Simulation summary

At the LDA level, a sheet of CdI2O6 [P212121] (1 layer) shows a valence band maximum below the vacuum level of 6.51 eV.